Relaxed structures from a DFT study of CCC adsorbed on Al/Ru-terminated RuAl(110)

They can include metastable forms and reference structures, such as a clean host or a free molecule. Learned potentials proposed many of the starting structures, and made any amorphous part.

A slab (Al32C3Ru32), relaxed in rev-vdW-DF2 with the first 32 atoms held:
67
Lattice="10.3674 0 0 -3.4558 9.7744 0 0 0 22.5" pbc="T T F"
Ru 0.864 1.222 6
Al 3.456 1.222 6
Ru 6.048 1.222 6
Al 8.639 1.222 6
Al 0 3.665 6
Ru 2.592 3.665 6
Al 5.184 3.665 6
Ru 7.776 3.665 6
Ru -0.864 6.109 6
Al 1.728 6.109 6
Ru 4.32 6.109 6
Al 6.912 6.109 6
Al -1.728 8.553 6
Ru 0.864 8.553 6
Al 3.456 8.553 6
Ru 6.048 8.553 6
Al 0 0 8.116
Ru 2.592 0 8.116
Al 5.184 0 8.116
Ru 7.776 0 8.116
Ru -0.864 2.444 8.116
Al 1.728 2.444 8.116
Ru 4.32 2.444 8.116
Al 6.912 2.444 8.116
Al -1.728 4.887 8.116
Ru 0.864 4.887 8.116
Al 3.456 4.887 8.116
Ru 6.048 4.887 8.116
Ru -2.592 7.331 8.116
Al 0 7.331 8.116
Ru 2.592 7.331 8.116
Al 5.184 7.331 8.116
Ru 0.885 1.216 10.216
Al 3.46 1.236 10.242
Ru 6.069 1.245 10.177
Al 8.66 1.234 10.208
Al -0.011 3.659 10.215
Ru 2.588 3.667 10.226
Al 5.174 3.672 10.186
Ru 7.767 3.668 10.206
Ru -0.867 6.097 10.195
Al 1.731 6.116 10.226
Ru 4.309 6.11 10.235
Al 6.902 6.109 10.226
Al -1.749 8.536 10.207
Al 3.454 8.525 10.224
Ru 0.848 8.562 10.235
Ru 6.035 8.556 10.2
Al 5.373 0.045 12.171
Al 0.026 0.013 12.334
Al 6.917 2.429 12.341
Al 1.667 2.492 12.311
Ru 9.481 2.45 12.312
Ru 5.986 4.822 12.294
Ru 0.816 4.897 12.296
Al 8.585 4.891 12.348
Al -0.066 7.312 12.309
Al 5.186 7.292 12.349
Ru 7.755 7.328 12.303
Ru 4.412 9.763 12.285
Ru 2.559 0.024 12.397
Ru 4.303 2.421 12.444
Al 3.401 4.885 12.367
Ru 2.537 7.338 12.484
C 3.95 0.926 13.622
C 1.509 8.334 13.726
C 0.659 9.369 13.919

A slab (Al32C3Ru32), relaxed in rev-vdW-DF2 with the first 32 atoms held:
67
Lattice="10.3674 0 0 -3.4558 9.7744 0 0 0 22.5" pbc="T T F"
Ru 0.864 1.222 6
Al 3.456 1.222 6
Ru 6.048 1.222 6
Al 8.639 1.222 6
Al 0 3.665 6
Ru 2.592 3.665 6
Al 5.184 3.665 6
Ru 7.776 3.665 6
Ru -0.864 6.109 6
Al 1.728 6.109 6
Ru 4.32 6.109 6
Al 6.912 6.109 6
Al -1.728 8.553 6
Ru 0.864 8.553 6
Al 3.456 8.553 6
Ru 6.048 8.553 6
Al 0 0 8.116
Ru 2.592 0 8.116
Al 5.184 0 8.116
Ru 7.776 0 8.116
Ru -0.864 2.444 8.116
Al 1.728 2.444 8.116
Ru 4.32 2.444 8.116
Al 6.912 2.444 8.116
Al -1.728 4.887 8.116
Ru 0.864 4.887 8.116
Al 3.456 4.887 8.116
Ru 6.048 4.887 8.116
Ru -2.592 7.331 8.116
Al 0 7.331 8.116
Ru 2.592 7.331 8.116
Al 5.184 7.331 8.116
Ru 0.866 1.224 10.201
Al 3.451 1.225 10.23
Ru 6.048 1.212 10.227
Al 8.631 1.234 10.212
Al 0.005 3.662 10.229
Ru 2.59 3.663 10.201
Al 5.192 3.653 10.212
Ru 7.775 3.675 10.227
Ru -0.873 6.106 10.227
Al 1.713 6.113 10.212
Ru 4.296 6.075 10.17
Al 6.931 6.096 10.238
Al -1.713 8.548 10.212
Ru 0.873 8.555 10.227
Al 3.437 8.566 10.238
Ru 6.072 8.587 10.17
Al 5.184 7.331 11.976
Al 5.115 0.048 12.337
Al 1.728 2.443 12.345
Ru 9.485 2.396 12.305
Ru 4.338 2.491 12.305
Al -1.659 4.839 12.337
Ru 0.902 4.92 12.305
Al 3.456 4.888 12.317
Ru -0.902 9.741 12.305
Al 6.911 9.773 12.317
Al 6.912 2.443 12.369
Ru 6.079 4.912 12.446
Al 0 7.331 12.369
Ru 7.762 7.293 12.446
Ru 2.605 7.368 12.446
Ru 4.289 9.749 12.446
C 6.228 6.592 13.611
C 4.139 8.069 13.611
C 5.184 7.33 14.072
